DFT-r2SCAN predicts that the (001) surface of uranium platinum germanide (UPtGe) (Imm2) (top layer 2 Pt, then U) has a work function of 4.44 eV.

r2SCAN+rVV10 gives the (041) surface of ZrTe5 (Cmcm) (ending in Te (out of 3 Te) over Te, Zr, Te, 3 Te, 2 Te (out of 3 Te) and Te) a work function of 4.75 eV.

DFT-r2SCAN gives the (100) surface of SrMg4Ga (Cmcm) (ending in SrMg4Ga over SrMg4Ga) a work function of 3.45 eV.

DFT-r2SCAN gives the (001) surface of EuAuIn2 (Cmcm) (ending in EuAu over In) a work function of 2.79 eV.

DFT-r2SCAN gives the (100) surface of hafnium zirconium titanium silicide (HfZr$_4$TiSi$_4$) (P4/m) (top layer half a plane of Hf, then Si) a work function of 3.64 eV.

DFT-r2SCAN gives a (10-11)-oriented CuGeAsS surface (R3m) (top layer half a plane of S, then Ge) a work function of 4.52 eV.

r2SCAN+rVV10 gives the (011) surface of copper tin telluride (Cu$_2$SnTe$_3$) (Imm2) (top layer Cu, then Te) a work function of 4.43 eV.

DFT-r2SCAN gives the (101) surface of SrCu2GeSi (I4mm) (ending in half a plane of Sr over Cu and Si) a work function of 2.37 eV.

DFT-r2SCAN gives the (31-2) surface of Co8Pt3 (C2/m) (ending in Co8Pt3 over Co8Pt3) a work function of 5.02 eV.

DFT-r2SCAN predicts that the (103) surface of HfNiCuSi2 (I-4m2) (ending in Ni over Si) has a work function of 4.46 eV.

DFT-r2SCAN gives the (001) surface of Ir3Si4 (Pnma) (ending in Ir over Si and IrSi) a work function of 4.42 eV.

DFT-r2SCAN gives the (001) surface of Ca-Zn-In compound Ca$_5$Zn$_2$In (I4/mcm) (top layer 2 Ca, then In) a work function of 2.80 eV.